First-principles data

r2SCAN predicts that orthorhombic BaMnZn2GeAs (Cmcm, orthorhombic) has a bulk modulus of 52 GPa.